Formula & Case & Theory & Remark & Result \\
\hline
Hf at the Σ7 [$\bar{1}$11] symmetric tilt boundary with a (321) boundary plane in bcc Mo & 0.93 nm² per solute atom & r2SCAN & this method missed its lab check & impurity segregation energy from substitutional solution in bulk molybdenum, energetically most favourable site (negative if bound) -0.72 eV \\
Au solute atom at a CSL interface of Mo(110) and Ru(0001) & most open Mo site substituted, 1 solute/1.05 nm², supercell of 15:16 surface cells, relative rotation 24.7°, strain in Ru 3% and 0.9% & r2SCAN & not checked against measurements; an idealized interface, with no sites tried inside the Ru & segregation energy from substitutional solution in bulk molybdenum (negative when the solute is bound) -0.64 eV \\
In at the coincidence-site interface joining Mo(110) to TiN(001) & area per solute 0.84 nm², supercell with 12:10 surface cells, rotation angle 26.2°, in-plane strains in TiN of -1.9% and -4.1% & r2SCAN & not checked against measurements; an idealized interface, with no sites tried inside the TiN & impurity segregation energy from substitutional solution in bulk molybdenum, energetically most favourable site (negative if bound) -0.52 eV \\